Within HSE06, the (V_Ga–Zn_Ga) defect complex in monoclinic InGaZnO4 (P2/m, monoclinic) (ordered-cation model, N↑ − N↓ equivalent to 1 μB at q = -1 and 0 μB at q = -2) (remark: one charge is never the lowest (negative U); the spin is unsure; the pair isn't bound at some charges; one vibration describes it poorly; from an extrapolated curve; such barriers missed their lab check, and real ones can be far lower) is found to have a classical hole capture barrier at charge -2 from the configuration coordinate diagram of 0.17 eV.
Within r2SCAN, Ba on Hf's site next to S on O's site in monoclinic HfO2 (P21/c) (charge -2, on the O site with 3 Hf at 2.04 to 2.14 Å) is found to have a QTAIM charge of a single O atom 3.7 Å away from the defect centre of -1.35 e, a QTAIM charge of a single O atom 3.8 Å away from the defect centre of -1.35 e, a QTAIM charge of a single O atom 4.0 Å away from the defect centre of -1.30 e, a QTAIM charge of a single Hf atom 4.0 Å away from the defect centre of 2.62 e, a QTAIM charge of a single O atom 4.4 Å away from the defect centre of -1.33 e and a QTAIM charge of a single O atom 5.4 Å away from the defect centre of -1.29 e.
The reaction Si-OH + HBr → Si-Br + H2O of one molecule with one Si-OH bond in a-SiO2 (1 OH per 6 Si, Si36O75H6 supercell) (minimum encountered when sampling such bonds) was studied in PBE0-D3(BJ) on r2SCAN+rVV10 geometries (remark: the same calculation in r2SCAN+rVV10 missed its lab check on reaction energies; the glass is a bond-switching model), where its E(reacted glass) + E(gas-phase by-product) − E(pristine glass) − E(gas-phase reactant) equals 0.06 eV.
a freestanding (110)-oriented film of TiO2 in the α-PbO2 structure (Pbcn, 4 cation layers thick) (top and bottom surfaces each with 2 HF added per 35 Å², Miller indices of the 4.5 × 5.5 × 4.9 Å cell) was studied in PBEsol on r2SCAN+rVV10 geometries (remark: not checked against measurements), where its γ_surf (mean of both faces, relative to the crystal and free HF at 0 K) equals -0.49 J/m^2 and its adsorption energy per HF relative to the bare film (negative if favorable) equals -1.650 eV.